r2SCAN meta-GGA run on SrZn2 (P6/mmm) finished: lattice constant a = 4.491 Å, lattice constant c = 4.304 Å
DFT (PBEsol) run on CaZnSi(11-20) surface (P63/mmc, #194), slab thickness = 10.4 Å finished: surface energy = 1.28 J/m²
SevenNet-0 (machine-learned potential) run on Sc4RhPd2Ag (R-3m, #166) finished: bulk modulus = 102 GPa
HISS run on MoAl4(001) surface (I4/m, #87), slab thickness = 10.5 Å finished: work function = 4.42 eV
HSE06 hybrid DFT run on 15R-SiC, Ir_Si (site 2 of 5), 1 out of 20 (remark: doubtful: it includes the strain energy of another functional's geometry) finished: substitution energy = 4.87 eV
rSCAN run on Na4MgSi2Se6 (C2), neutral Se-on-Na antisite (site 1 of 4), 26-atom cell finished: net spin moment of the cell = 1 μB, largest spin moment on one atom = 0.403 μB
r2SCAN meta-GGA run on AgCu2AuSn2 (Cmcm) finished: formation energy = 0.02 eV per atom
r2SCAN meta-GGA run on BaSn2O3 (C2/c), As substituting for O (site 2 of 2), 1 in 18 finished: mean distance from the doped site to its 2 nearest neighbours = 2.601 Å, change in volume per atom = 7.498 %
HISS run on W3SnS7Se (P3m1, #156), Bi_S (site 7 of 7), 1 out of 21 finished: density of states within about 0.4 eV of the Fermi level = 0.130 states/eV per atom
r2SCAN meta-GGA run on BaSi4O9 (P-6c2, #188), Cu_Si (6-fold site), 1 out of 8 finished: net spin moment of the cell = 1 μB, largest spin moment on one atom = 0.805 μB
r2SCAN meta-GGA run on MoCo5 (P-62m), (10-10) surface, 7.5 Å film finished: density of states within about 0.2 eV of the Fermi level = 1.038 states/eV per atom, spin polarisation near the Fermi level = -25.40 %, largest spin moment on one atom = 1.906 μB
DFT (PBEsol) run on Sn4Si3Ge5 (Cm, #8) finished: formation energy = 0.09 eV per atom